{"compound": "ZrTa14W", "space_group": "Cmmm", "method": "DFT-r2SCAN", "V/N [Å^3/atom]": 18}